Relaxed structures from a DFT study of interstitial H at the coincidence interface of C54 TiSi2(001) with N-terminated wurtzite AlN(000-1)

They can include metastable forms and reference structures, such as a clean host or a free molecule. Learned potentials proposed many of the starting structures, and made any amorphous part.

A periodic cell (Al36HN36Si54Ti27), relaxed in r2SCAN with the first 30 atoms held:
154
Lattice="9.5153 0 0 4.7153 8.2648 0 1.3035 1.5472 25.1302" pbc="T T T"
N 5.257 5.02 20.749
N 11.582 5.033 20.733
N 3.676 2.253 20.753
N 8.428 5.037 20.828
N 9.986 7.765 20.846
N 6.824 7.767 20.883
N 6.841 2.275 20.965
N 10.032 2.282 20.958
N 13.161 7.754 20.977
Al 5.184 3.232 21.401
Al 11.701 3.245 21.384
Al 13.188 5.826 21.388
Al 6.824 5.908 21.403
Al 10.04 5.924 21.361
Al 8.422 8.72 21.412
Al 8.44 3.239 21.493
Al 11.546 8.679 21.51
Al 14.779 8.69 21.547
Si 3.765 4.089 23.588
Si 6.241 5.48 23.874
Si 10.752 5.456 23.879
Si 8.463 9.466 23.87
Ti 6.246 2.646 23.952
Ti 10.914 2.659 24.007
Si 8.569 3.918 23.984
Ti 8.534 6.824 24.014
Ti 13.298 6.858 23.999
Si 6.066 8.249 24.015
Si 11.073 8.272 23.987
Si 13.356 9.537 24.123
Ti 10.84 3.193 0.841
Si 3.645 1.803 0.891
Ti 6.076 3.201 0.948
Si 3.734 4.591 0.942
Ti 8.424 7.325 0.937
Si 1.395 0.461 0.951
Si 6.099 0.452 0.993
Si 8.445 1.798 0.999
Si 8.493 4.592 0.959
Si 6.013 5.941 0.981
Si 10.789 5.931 0.991
Ti 13.199 7.322 1.089
Si 3.75 0.479 3.071
Si 8.499 0.475 3.145
Si 1.288 1.822 3.065
Si 6.044 1.812 3.097
Ti 3.703 3.185 3.076
Ti 8.451 3.208 3.109
Si 6.104 4.591 3.105
Si 10.874 4.555 3.071
Si 3.657 5.895 3.139
Si 8.408 5.948 3.096
Ti 6.051 7.339 3.106
Ti 10.822 7.322 3.117
Ti 2.525 1.148 5.217
Ti 7.275 1.154 5.23
Si 9.693 2.519 5.227
Si 4.931 2.558 5.222
Si 2.472 3.856 5.227
Si 7.235 3.894 5.234
Ti 9.643 5.26 5.211
Si 7.287 6.664 5.229
Si 12.044 6.652 5.231
Si 4.841 8.011 5.249
Si 9.585 8.02 5.214
Ti 4.887 5.267 5.251
Ti 4.837 1.165 7.342
Si 9.637 6.659 7.326
Si 12.006 8.017 7.329
Ti 9.668 1.129 7.394
Si 7.261 2.535 7.359
Si 2.573 2.562 7.389
Si 4.817 3.844 7.388
Si 9.648 3.889 7.364
Ti 7.246 5.287 7.386
Ti 12.072 5.261 7.364
Si 4.907 6.677 7.385
Si 7.23 8.009 7.361
Si 10.765 8.764 9.315
Si 10.835 5.923 9.358
Si 8.337 1.778 9.457
Ti 6.162 3.335 9.542
Si 8.55 4.626 9.468
Ti 8.451 7.309 9.549
Si 6.123 8.605 9.509
Ti 10.733 3.06 9.56
Si 6.037 6.059 9.557
Ti 13.201 7.371 9.552
Si 3.629 1.881 9.746
Si 3.789 4.602 9.682
Si 9.663 0.737 11.513
Ti 11.717 8.751 11.522
Ti 8.419 3.211 11.57
Si 7.285 5.559 11.551
Ti 9.846 5.79 11.568
Si 12.528 5.94 11.686
Si 9.066 8.67 11.685
Si 5.515 2.552 11.764
Si 11.39 3.733 11.79
H 8.352 1.498 12.118
N 6.79 5.913 13.349
N 5.276 8.704 13.332
N 3.647 5.922 13.436
N 8.439 8.691 13.43
N 5.252 3.124 13.473
N 2.111 3.205 13.509
N 8.451 3.172 13.639
N 9.958 5.95 13.675
N 11.64 8.631 13.66
Al 5.232 4.99 13.945
Al 6.837 7.754 13.905
Al 3.667 2.241 14.038
Al 10.031 2.253 14.05
Al 8.402 4.998 14.047
Al 13.219 7.754 14.034
Al 6.901 2.195 14.076
Al 11.55 5.059 14.093
Al 10.047 7.759 14.084
N 6.822 7.764 15.842
N 3.674 2.249 15.926
N 10.042 2.232 15.941
N 5.25 5 15.867
N 13.221 7.756 15.937
N 6.853 2.249 15.972
N 8.388 5.009 15.962
N 11.607 5.012 15.975
N 9.994 7.787 15.982
Al 2.09 3.168 16.497
Al 5.276 3.167 16.476
Al 8.435 3.17 16.493
Al 3.686 5.935 16.486
Al 6.824 5.939 16.465
Al 9.982 5.941 16.462
Al 5.261 8.676 16.52
Al 8.399 8.672 16.483
Al 11.604 8.681 16.497
N 5.278 3.174 18.37
N 8.444 3.168 18.421
N 11.598 3.17 18.38
N 9.997 5.941 18.362
N 6.832 5.953 18.362
N 13.192 5.951 18.374
N 8.394 8.677 18.376
N 11.603 8.689 18.429
N 14.757 8.691 18.433
Al 3.681 2.253 18.894
Al 5.259 5.017 18.895
Al 8.423 5.023 18.921
Al 11.59 5.024 18.867
Al 9.996 7.767 18.932
Al 6.856 2.26 18.991
Al 10.031 2.263 19.007
Al 6.825 7.768 18.982
Al 13.177 7.764 19.014

A periodic cell (Al36HN36Si54Ti27), relaxed in r2SCAN with the first 30 atoms held:
154
Lattice="9.5153 0 0 4.7153 8.2648 0 1.3035 1.5472 25.1302" pbc="T T T"
N 5.257 5.02 20.749
N 11.582 5.033 20.733
N 3.676 2.253 20.753
N 8.428 5.037 20.828
N 9.986 7.765 20.846
N 6.824 7.767 20.883
N 6.841 2.275 20.965
N 10.032 2.282 20.958
N 13.161 7.754 20.977
Al 5.184 3.232 21.401
Al 11.701 3.245 21.384
Al 13.188 5.826 21.388
Al 6.824 5.908 21.403
Al 10.04 5.924 21.361
Al 8.422 8.72 21.412
Al 8.44 3.239 21.493
Al 11.546 8.679 21.51
Al 14.779 8.69 21.547
Si 3.765 4.089 23.588
Si 6.241 5.48 23.874
Si 10.752 5.456 23.879
Si 8.463 9.466 23.87
Ti 6.246 2.646 23.952
Ti 10.914 2.659 24.007
Si 8.569 3.918 23.984
Ti 8.534 6.824 24.014
Ti 13.298 6.858 23.999
Si 6.066 8.249 24.015
Si 11.073 8.272 23.987
Si 13.356 9.537 24.123
Ti 10.831 3.178 0.841
Si 3.635 1.789 0.89
Ti 6.065 3.187 0.948
Si 3.724 4.576 0.943
Ti 8.415 7.311 0.938
Si 1.387 0.447 0.952
Si 6.09 0.437 0.994
Si 8.436 1.784 0.999
Si 8.484 4.577 0.96
Si 6.004 5.926 0.98
Si 10.78 5.917 0.989
Ti 13.189 7.308 1.088
Si 3.732 0.463 3.073
Si 8.482 0.457 3.145
Si 1.272 1.805 3.066
Si 6.027 1.794 3.098
Ti 3.688 3.168 3.077
Ti 8.434 3.191 3.11
Si 10.858 4.537 3.068
Si 6.087 4.574 3.105
Si 3.641 5.881 3.137
Si 8.388 5.932 3.097
Ti 6.033 7.322 3.105
Ti 10.804 7.305 3.116
Ti 2.498 1.118 5.222
Ti 7.252 1.125 5.228
Si 4.907 2.528 5.231
Si 9.665 2.491 5.23
Si 2.445 3.827 5.22
Si 7.21 3.868 5.234
Ti 4.86 5.238 5.248
Ti 9.62 5.229 5.205
Si 7.261 6.64 5.233
Si 12.018 6.625 5.232
Si 4.815 7.982 5.248
Si 9.561 7.993 5.212
Si 9.597 6.628 7.311
Si 11.972 7.989 7.333
Ti 4.81 1.122 7.352
Ti 9.637 1.099 7.399
Si 2.548 2.537 7.392
Si 7.235 2.503 7.359
Si 4.792 3.813 7.389
Si 9.612 3.863 7.36
Ti 12.05 5.221 7.356
Ti 7.213 5.261 7.387
Si 4.872 6.643 7.386
Si 7.176 7.98 7.37
Si 10.81 5.893 9.325
Si 10.747 8.718 9.345
Si 8.288 1.75 9.448
Ti 6.134 3.328 9.538
Si 8.531 4.609 9.47
Ti 8.403 7.285 9.527
Ti 10.712 3.09 9.563
Si 6.005 6.04 9.564
Ti 13.153 7.337 9.55
Si 6.056 8.559 9.574
Si 3.554 1.761 9.676
Si 3.76 4.537 9.754
H 10.118 2.285 11.349
Ti 9.859 5.879 11.54
Ti 8.412 3.155 11.553
Si 7.294 5.554 11.556
Ti 11.751 8.838 11.553
Si 14.279 8.932 11.6
Si 11.478 3.867 11.741
Si 12.57 6.024 11.712
Si 9.087 8.69 11.68
Si 5.531 2.605 11.783
N 6.802 5.924 13.355
N 5.287 8.705 13.368
N 8.44 8.714 13.429
N 2.119 3.239 13.455
N 5.256 3.156 13.49
N 3.656 5.958 13.457
N 8.472 3.172 13.614
N 9.967 5.97 13.669
N 11.653 8.662 13.66
Al 6.854 7.761 13.914
Al 3.666 2.266 14.027
Al 10.046 2.269 14.037
Al 5.24 5.017 13.958
Al 8.417 5.005 14.032
Al 6.914 2.221 14.07
Al 11.556 5.08 14.092
Al 10.053 7.783 14.074
Al 13.223 7.786 14.062
N 6.833 7.773 15.85
N 10.056 2.247 15.932
N 3.676 2.265 15.919
N 5.255 5.017 15.876
N 6.862 2.267 15.969
N 8.397 5.016 15.952
N 11.613 5.024 15.972
N 10.002 7.803 15.977
N 13.224 7.773 15.955
Al 2.098 3.181 16.499
Al 5.281 3.181 16.472
Al 8.445 3.18 16.492
Al 3.69 5.948 16.491
Al 6.835 5.948 16.466
Al 9.987 5.954 16.456
Al 5.272 8.69 16.521
Al 8.406 8.687 16.479
Al 11.607 8.698 16.5
N 5.281 3.18 18.368
N 8.45 3.175 18.42
N 11.602 3.178 18.381
N 10.001 5.949 18.358
N 6.838 5.958 18.363
N 13.195 5.958 18.377
N 8.399 8.686 18.374
N 11.605 8.698 18.431
N 14.762 8.7 18.434
Al 3.685 2.259 18.894
Al 5.263 5.023 18.894
Al 8.428 5.028 18.921
Al 11.592 5.032 18.867
Al 9.998 7.774 18.932
Al 6.859 2.268 18.991
Al 10.035 2.269 19.008
Al 6.83 7.774 18.98
Al 13.18 7.772 19.014

A periodic cell (Al36HN36Si54Ti27), relaxed in r2SCAN with the first 30 atoms held:
154
Lattice="9.5153 0 0 4.7153 8.2648 0 1.3035 1.5472 25.1302" pbc="T T T"
N 5.257 5.02 20.749
N 11.582 5.033 20.733
N 3.676 2.253 20.753
N 8.428 5.037 20.828
N 9.986 7.765 20.846
N 6.824 7.767 20.883
N 6.841 2.275 20.965
N 10.032 2.282 20.958
N 13.161 7.754 20.977
Al 5.184 3.232 21.401
Al 11.701 3.245 21.384
Al 13.188 5.826 21.388
Al 6.824 5.908 21.403
Al 10.04 5.924 21.361
Al 8.422 8.72 21.412
Al 8.44 3.239 21.493
Al 11.546 8.679 21.51
Al 14.779 8.69 21.547
Si 3.765 4.089 23.588
Si 6.241 5.48 23.874
Si 10.752 5.456 23.879
Si 8.463 9.466 23.87
Ti 6.246 2.646 23.952
Ti 10.914 2.659 24.007
Si 8.569 3.918 23.984
Ti 8.534 6.824 24.014
Ti 13.298 6.858 23.999
Si 6.066 8.249 24.015
Si 11.073 8.272 23.987
Si 13.356 9.537 24.123
Ti 10.837 3.179 0.841
Si 3.639 1.788 0.89
Ti 6.069 3.189 0.95
Si 3.73 4.579 0.941
Ti 8.419 7.311 0.938
Si 1.39 0.448 0.951
Si 6.094 0.441 0.992
Si 8.44 1.786 1
Si 8.488 4.578 0.96
Si 6.007 5.926 0.982
Si 10.785 5.917 0.987
Ti 13.193 7.31 1.088
Si 3.744 0.464 3.07
Si 8.497 0.46 3.145
Si 1.286 1.805 3.067
Si 6.044 1.793 3.099
Ti 3.704 3.169 3.072
Ti 8.447 3.193 3.112
Si 10.868 4.538 3.065
Si 6.103 4.576 3.11
Si 3.659 5.879 3.139
Si 8.402 5.932 3.096
Ti 6.049 7.322 3.106
Ti 10.82 7.305 3.107
Ti 2.517 1.119 5.224
Ti 7.271 1.131 5.234
Si 4.927 2.529 5.218
Si 9.683 2.496 5.228
Si 2.467 3.833 5.204
Si 7.227 3.862 5.246
Ti 9.635 5.23 5.206
Si 7.279 6.639 5.233
Si 12.032 6.634 5.218
Si 4.833 7.98 5.244
Si 9.582 7.987 5.201
Ti 4.879 5.234 5.26
Ti 4.838 1.117 7.32
Ti 12.072 5.232 7.322
Si 9.627 6.632 7.316
Si 12.006 7.986 7.333
Ti 9.666 1.093 7.377
Si 2.556 2.545 7.378
Si 7.261 2.505 7.39
Si 4.844 3.808 7.418
Si 9.635 3.857 7.363
Ti 7.25 5.264 7.388
Si 4.903 6.65 7.394
Si 7.202 7.971 7.374
Si 10.851 5.895 9.315
Si 10.771 8.722 9.314
Si 8.397 1.748 9.45
Si 8.563 4.605 9.467
Si 3.537 1.707 9.555
Ti 10.764 3.1 9.568
Si 3.783 4.586 9.602
Si 6.047 6.019 9.565
Ti 8.435 7.279 9.554
Ti 13.174 7.326 9.574
Si 6.054 8.581 9.575
Ti 6.17 3.254 9.659
H 6.732 2.558 11.391
Ti 9.911 5.76 11.541
Ti 11.738 8.895 11.52
Si 9.599 0.802 11.573
Ti 8.517 3.184 11.55
Si 7.336 5.567 11.555
Si 4.74 2.895 11.704
Si 12.57 5.943 11.699
Si 9.041 8.706 11.665
Si 2.342 3.564 11.78
N 6.809 5.923 13.347
N 5.274 8.713 13.367
N 8.428 8.689 13.437
N 5.225 3.158 13.483
N 3.658 5.969 13.457
N 2.09 3.216 13.579
N 8.442 3.176 13.601
N 9.995 5.954 13.62
N 11.619 8.716 13.583
Al 6.832 7.759 13.914
Al 10.018 2.264 14.05
Al 5.239 5.021 13.963
Al 8.42 5.01 14.022
Al 13.203 7.81 14.022
Al 3.653 2.242 14.083
Al 6.863 2.269 14.069
Al 11.571 5.06 14.095
Al 10.046 7.78 14.052
N 10.029 2.245 15.947
N 5.251 5.022 15.881
N 8.4 5.022 15.942
N 6.819 7.772 15.853
N 13.197 7.785 15.926
N 3.674 2.25 15.96
N 6.844 2.273 15.964
N 11.607 5.029 15.98
N 10.001 7.796 15.956
Al 5.269 3.186 16.484
Al 8.433 3.183 16.495
Al 11.597 3.179 16.494
Al 6.831 5.95 16.466
Al 3.681 5.96 16.483
Al 9.989 5.954 16.462
Al 5.252 8.689 16.515
Al 8.4 8.673 16.486
Al 11.595 8.703 16.501
N 5.277 3.183 18.376
N 8.44 3.178 18.421
N 11.595 3.178 18.381
N 6.836 5.957 18.363
N 9.997 5.951 18.361
N 13.192 5.964 18.373
N 8.397 8.678 18.379
N 11.598 8.7 18.429
N 14.754 8.697 18.432
Al 3.679 2.257 18.891
Al 5.259 5.027 18.894
Al 8.424 5.029 18.924
Al 11.591 5.031 18.865
Al 9.995 7.773 18.938
Al 6.853 2.271 18.995
Al 10.029 2.269 19.005
Al 6.824 7.772 18.98
Al 13.175 7.773 19.016

A slab (Al36HN36Si54Ti27, net moment 5.2 μB), relaxed in r2SCAN with the first 30 atoms held:
154
Lattice="9.5153 0 0 4.7153 8.2648 0 0 0 36.82" pbc="T T F"
N 11.582 5.033 13.535
N 3.676 2.253 13.556
N 5.257 5.02 13.551
N 8.428 5.037 13.63
N 9.986 7.765 13.648
N 6.824 7.767 13.685
N 6.841 2.275 13.767
N 10.032 2.282 13.76
N 13.161 7.754 13.779
Al 3.707 0.455 14.214
Al 2.186 3.245 14.186
Al 5.184 3.232 14.203
Al 3.673 5.826 14.19
Al 6.824 5.908 14.205
Al 10.04 5.924 14.163
Al 0.548 0.425 14.349
Al 6.831 0.414 14.312
Al 8.44 3.239 14.296
Si 3.765 4.089 16.39
Si 3.748 1.201 16.672
Si 6.241 5.48 16.676
Si 10.752 5.456 16.682
Si 6.358 0.007 16.789
Ti 6.246 2.646 16.754
Ti 10.914 2.659 16.809
Si 8.569 3.918 16.786
Ti 8.534 6.824 16.816
Ti 13.298 6.858 16.801
Si 6.066 8.249 16.817
Si 8.641 1.272 16.925
H 0.529 0.435 5.319
N 0.523 0.434 6.343
N 3.688 0.432 6.532
N 8.443 3.182 6.503
N 6.871 0.432 6.556
N 2.092 3.182 6.566
N 5.264 3.187 6.578
N 3.669 5.946 6.551
N 6.839 5.944 6.56
N 10.012 5.938 6.576
Al 3.643 2.224 6.871
Al 6.911 2.298 6.884
Al 10.006 2.303 6.864
Al 8.392 4.971 6.865
Al 11.654 5.006 6.872
Al 5.235 5.071 6.874
Al 13.189 7.73 6.88
Al 6.861 7.779 6.865
Al 9.944 7.809 6.883
N 6.842 2.248 8.83
N 10.022 2.229 8.822
N 3.696 2.281 8.844
N 5.266 4.997 8.844
N 8.436 5.027 8.836
N 11.572 5.024 8.846
N 6.78 7.789 8.819
N 10.028 7.77 8.83
N 13.179 7.822 8.816
Al 3.685 0.426 9.228
Al 3.666 5.956 9.213
Al 6.879 0.432 9.341
Al 2.08 3.175 9.253
Al 5.274 3.177 9.318
Al 8.446 3.175 9.261
Al 10.006 5.943 9.311
Al 6.841 5.952 9.266
Al 0.517 0.438 9.367
N 3.692 0.416 11.194
N 2.081 3.176 11.206
N 5.285 3.175 11.236
N 3.671 5.965 11.186
N 6.847 5.954 11.21
N 10.001 5.952 11.223
N 0.515 0.435 11.302
N 6.879 0.435 11.287
N 8.439 3.176 11.252
Al 5.259 5.03 11.648
Al 11.6 5.026 11.627
Al 3.678 2.254 11.652
Al 8.422 5.027 11.692
Al 6.835 7.772 11.736
Al 9.986 7.777 11.712
Al 6.857 2.273 11.762
Al 10.032 2.276 11.761
Al 13.172 7.761 11.779
Si 4.942 3.349 18.821
Ti 12.135 4.735 18.781
Ti 5.009 0.602 18.871
Si 2.698 1.999 18.873
Si 7.398 1.992 18.928
Si 9.738 3.336 18.929
Ti 7.375 4.736 18.892
Si 5.035 6.124 18.876
Si 9.793 6.128 18.887
Si 7.312 7.479 18.909
Si 12.084 7.476 18.92
Ti 9.78 0.597 19.029
Ti 2.628 0.614 21.031
Si 5.05 2.014 21.002
Si 2.586 3.357 20.991
Ti 5.007 4.72 21.023
Ti 9.748 4.747 21.039
Si 7.402 6.13 21.042
Si 12.174 6.093 21.005
Si 9.711 7.483 21.018
Ti 7.408 0.592 21.055
Si 9.79 2.019 21.087
Si 7.345 3.344 21.054
Si 4.955 7.435 21.084
Ti 3.825 2.682 23.134
Si 10.986 4.042 23.147
Ti 10.941 6.791 23.134
Si 8.576 8.182 23.129
Si 1.42 1.281 23.177
Si 6.165 1.29 23.153
Ti 8.566 2.679 23.199
Si 6.231 4.089 23.203
Si 3.778 5.411 23.159
Si 8.524 5.407 23.168
Ti 6.185 6.793 23.19
Si 13.348 8.193 23.186
Si 3.816 1.252 25.218
Si 10.937 5.385 25.248
Si 10.977 8.183 25.234
Si 8.564 1.277 25.332
Ti 6.192 2.662 25.327
Ti 10.963 2.673 25.326
Si 3.873 4.087 25.291
Si 8.546 4.097 25.347
Ti 8.549 6.813 25.286
Ti 13.338 6.798 25.324
Si 6.192 8.205 25.312
Si 6.136 5.413 25.403
Ti 5.031 0.593 27.34
Si 9.819 6.103 27.344
Si 2.809 1.892 27.384
Ti 12.12 4.653 27.446
Si 12.122 7.419 27.419
Ti 9.838 0.697 27.48
Si 7.379 1.942 27.474
Si 4.974 3.426 27.494
Si 9.677 3.393 27.456
Si 7.296 7.535 27.457
Ti 7.404 4.754 27.65
Si 4.93 6.195 27.646
Si 1.623 2.654 29.24
Si 8.577 6.848 29.351
Ti 6.533 0.243 29.481
Si 6.249 2.96 29.475
Ti 10.171 4.921 29.537
Ti 8.695 2.343 29.634
Si 12.443 6.124 29.565
Si 13.763 8.013 29.717
Si 7.708 4.697 30.326

A slab (Al36HN36Si54Ti27, net moment 5.2 μB), relaxed in r2SCAN with the first 30 atoms held:
154
Lattice="9.5153 0 0 4.7153 8.2648 0 0 0 36.82" pbc="T T F"
N 11.582 5.033 13.535
N 3.676 2.253 13.556
N 5.257 5.02 13.551
N 8.428 5.037 13.63
N 9.986 7.765 13.648
N 6.824 7.767 13.685
N 6.841 2.275 13.767
N 10.032 2.282 13.76
N 13.161 7.754 13.779
Al 3.707 0.455 14.214
Al 2.186 3.245 14.186
Al 5.184 3.232 14.203
Al 3.673 5.826 14.19
Al 6.824 5.908 14.205
Al 10.04 5.924 14.163
Al 0.548 0.425 14.349
Al 6.831 0.414 14.312
Al 8.44 3.239 14.296
Si 3.765 4.089 16.39
Si 3.748 1.201 16.672
Si 6.241 5.48 16.676
Si 10.752 5.456 16.682
Si 6.358 0.007 16.789
Ti 6.246 2.646 16.754
Ti 10.914 2.659 16.809
Si 8.569 3.918 16.786
Ti 8.534 6.824 16.816
Ti 13.298 6.858 16.801
Si 6.066 8.249 16.817
Si 8.641 1.272 16.925
H 8.44 3.183 5.319
N 8.439 3.185 6.342
N 6.871 0.435 6.495
N 2.09 3.186 6.546
N 6.843 5.936 6.533
N 0.519 0.43 6.556
N 3.696 0.431 6.555
N 5.27 3.189 6.576
N 3.668 5.943 6.562
N 10.014 5.938 6.578
Al 6.869 2.205 6.88
Al 3.627 2.266 6.874
Al 10.063 2.299 6.885
Al 8.373 5.033 6.885
Al 11.646 4.982 6.87
Al 5.265 5.081 6.867
Al 6.849 7.727 6.865
Al 10.033 7.827 6.866
Al 13.111 7.76 6.859
N 3.708 2.26 8.84
N 6.873 2.289 8.814
N 9.98 2.251 8.817
N 5.248 4.995 8.843
N 8.447 4.982 8.818
N 11.579 5.038 8.847
N 6.803 7.803 8.829
N 9.993 7.764 8.832
N 13.188 7.794 8.833
Al 2.081 3.18 9.214
Al 6.841 5.941 9.222
Al 3.668 5.954 9.246
Al 0.512 0.437 9.344
Al 3.691 0.423 9.283
Al 6.876 0.436 9.263
Al 5.282 3.178 9.313
Al 10.002 5.94 9.308
Al 8.438 3.175 9.365
N 3.691 0.417 11.219
N 2.08 3.173 11.186
N 5.287 3.172 11.232
N 9.997 5.949 11.221
N 3.67 5.96 11.203
N 6.85 5.951 11.188
N 0.517 0.438 11.291
N 6.876 0.439 11.258
N 8.438 3.176 11.292
Al 5.262 5.029 11.646
Al 11.597 5.022 11.626
Al 3.677 2.258 11.654
Al 8.42 5.035 11.706
Al 6.83 7.768 11.733
Al 9.994 7.777 11.706
Al 6.848 2.261 11.77
Al 10.041 2.27 11.772
Al 13.168 7.766 11.761
Si 4.942 3.349 18.821
Ti 12.134 4.734 18.781
Ti 5.009 0.601 18.871
Si 2.698 1.999 18.873
Si 7.398 1.991 18.928
Si 9.737 3.335 18.929
Ti 7.375 4.736 18.892
Si 5.035 6.124 18.876
Si 9.793 6.128 18.887
Si 7.311 7.478 18.909
Si 12.084 7.475 18.92
Ti 9.78 0.596 19.029
Ti 2.627 0.613 21.031
Si 5.05 2.014 21.002
Si 2.586 3.357 20.991
Ti 5.007 4.719 21.023
Ti 9.748 4.747 21.039
Si 7.402 6.13 21.042
Si 12.174 6.093 21.004
Si 9.711 7.482 21.018
Ti 7.408 0.592 21.055
Si 9.79 2.019 21.087
Si 7.345 3.343 21.054
Si 4.955 7.435 21.084
Ti 3.825 2.682 23.134
Si 10.985 4.041 23.147
Ti 10.941 6.79 23.134
Si 8.576 8.181 23.129
Si 1.42 1.28 23.177
Si 6.165 1.289 23.153
Ti 8.566 2.678 23.199
Si 6.231 4.088 23.203
Si 3.778 5.411 23.159
Si 8.523 5.407 23.168
Ti 6.185 6.793 23.19
Si 13.347 8.192 23.186
Si 3.816 1.251 25.218
Si 10.936 5.384 25.249
Si 10.976 8.182 25.234
Si 8.564 1.277 25.332
Ti 6.191 2.662 25.326
Ti 10.963 2.672 25.326
Si 3.872 4.087 25.291
Si 8.546 4.097 25.346
Ti 8.548 6.812 25.286
Ti 13.337 6.798 25.323
Si 6.191 8.205 25.312
Si 6.135 5.412 25.403
Ti 5.031 0.592 27.34
Si 9.818 6.104 27.345
Si 2.809 1.891 27.384
Ti 12.12 4.652 27.446
Si 12.121 7.418 27.419
Ti 9.838 0.697 27.479
Si 7.379 1.94 27.474
Si 4.972 3.426 27.494
Si 9.676 3.392 27.456
Si 7.295 7.534 27.457
Ti 7.403 4.753 27.65
Si 4.929 6.196 27.647
Si 1.622 2.654 29.239
Si 8.571 6.843 29.353
Ti 6.533 0.243 29.481
Si 6.248 2.958 29.474
Ti 10.169 4.919 29.537
Ti 8.694 2.343 29.634
Si 12.441 6.124 29.565
Si 13.763 8.012 29.717
Si 7.707 4.695 30.327

A slab (Al36HN36Si54Ti27, net moment 5 μB), relaxed in r2SCAN with the first 30 atoms held:
154
Lattice="9.5153 0 0 4.7153 8.2648 0 0 0 36.82" pbc="T T F"
N 11.582 5.033 13.535
N 3.676 2.253 13.556
N 5.257 5.02 13.551
N 8.428 5.037 13.63
N 9.986 7.765 13.648
N 6.824 7.767 13.685
N 6.841 2.275 13.767
N 10.032 2.282 13.76
N 13.161 7.754 13.779
Al 3.707 0.455 14.214
Al 2.186 3.245 14.186
Al 5.184 3.232 14.203
Al 3.673 5.826 14.19
Al 6.824 5.908 14.205
Al 10.04 5.924 14.163
Al 0.548 0.425 14.349
Al 6.831 0.414 14.312
Al 8.44 3.239 14.296
Si 3.765 4.089 16.39
Si 3.748 1.201 16.672
Si 6.241 5.48 16.676
Si 10.752 5.456 16.682
Si 6.358 0.007 16.789
Ti 6.246 2.646 16.754
Ti 10.914 2.659 16.809
Si 8.569 3.918 16.786
Ti 8.534 6.824 16.816
Ti 13.298 6.858 16.801
Si 6.066 8.249 16.817
Si 8.641 1.272 16.925
N 3.696 0.433 6.529
N 8.441 3.187 6.5
N 3.669 5.942 6.546
N 0.526 0.437 6.556
N 6.869 0.432 6.555
N 2.096 3.186 6.564
N 5.265 3.187 6.576
N 6.841 5.942 6.559
N 10.013 5.939 6.577
Al 3.643 2.225 6.866
Al 6.913 2.297 6.88
Al 10.008 2.321 6.859
Al 8.395 4.972 6.864
Al 11.655 5.005 6.869
Al 5.234 5.071 6.87
Al 13.173 7.72 6.882
Al 6.878 7.773 6.862
Al 9.947 7.81 6.881
N 6.842 2.248 8.828
N 10.021 2.239 8.833
N 3.698 2.281 8.841
N 5.267 4.997 8.842
N 8.436 5.028 8.835
N 11.573 5.024 8.845
N 6.791 7.783 8.83
N 10.029 7.77 8.83
N 13.169 7.815 8.829
Al 3.69 0.428 9.231
Al 3.666 5.951 9.218
Al 0.517 0.438 9.348
Al 6.874 0.435 9.345
Al 2.085 3.178 9.253
Al 5.275 3.177 9.316
Al 8.442 3.177 9.264
Al 6.841 5.947 9.271
Al 10.006 5.944 9.311
N 3.693 0.417 11.196
N 2.082 3.177 11.206
N 5.285 3.175 11.234
N 3.671 5.964 11.188
N 6.847 5.952 11.211
N 10.001 5.952 11.223
N 0.515 0.435 11.294
N 6.877 0.437 11.29
N 8.438 3.177 11.253
Al 11.599 5.026 11.629
Al 3.679 2.254 11.653
Al 5.259 5.029 11.65
Al 8.423 5.027 11.694
Al 6.833 7.773 11.733
Al 9.986 7.777 11.714
Al 6.856 2.273 11.764
Al 10.032 2.275 11.756
Al 13.173 7.762 11.775
Si 4.941 3.349 18.82
Ti 12.135 4.734 18.781
Ti 5.009 0.601 18.872
Si 2.698 1.999 18.874
Si 7.398 1.991 18.928
Si 9.737 3.336 18.929
Ti 7.375 4.736 18.891
Si 5.035 6.123 18.875
Si 9.793 6.127 18.887
Si 7.312 7.479 18.908
Si 12.085 7.475 18.92
Ti 9.78 0.597 19.029
Ti 2.628 0.613 21.031
Si 5.049 2.014 21.003
Si 2.586 3.357 20.992
Ti 5.007 4.719 21.023
Ti 9.749 4.747 21.041
Si 7.402 6.129 21.041
Si 12.174 6.092 21.005
Si 9.711 7.483 21.02
Ti 7.408 0.592 21.055
Si 9.79 2.019 21.086
Si 7.345 3.344 21.053
Si 4.955 7.435 21.082
Ti 3.822 2.679 23.136
Si 10.985 4.04 23.15
Ti 10.942 6.789 23.133
Si 8.578 8.181 23.131
Si 1.419 1.28 23.177
Si 6.163 1.289 23.154
Ti 8.565 2.676 23.196
Si 6.228 4.086 23.201
Si 3.78 5.41 23.16
Si 8.524 5.408 23.168
Ti 6.185 6.794 23.186
Si 13.348 8.191 23.185
Si 3.814 1.249 25.221
Si 10.981 8.183 25.231
Si 8.557 1.274 25.333
Ti 6.19 2.663 25.333
Ti 10.966 2.668 25.327
Si 3.867 4.084 25.294
Si 8.548 4.09 25.337
Si 10.934 5.385 25.254
Ti 8.545 6.812 25.292
Ti 13.334 6.798 25.324
Si 6.189 8.205 25.308
Si 6.132 5.417 25.388
Ti 5.035 0.585 27.339
Si 9.794 6.093 27.342
Si 2.825 1.896 27.396
Si 12.114 7.408 27.435
Ti 9.84 0.702 27.475
Si 7.378 1.944 27.475
Si 9.678 3.396 27.453
Si 4.979 3.453 27.505
Ti 12.122 4.657 27.453
Si 7.274 7.517 27.462
Ti 7.405 4.725 27.618
Si 4.948 6.173 27.608
H 4.897 0.826 29.154
Si 1.621 2.672 29.235
Si 8.43 6.734 29.361
Ti 6.583 0.295 29.509
Si 6.25 2.984 29.487
Ti 10.165 4.946 29.537
Ti 8.699 2.357 29.634
Si 12.436 6.149 29.582
Si 13.809 8.015 29.692
Si 7.703 4.667 30.329
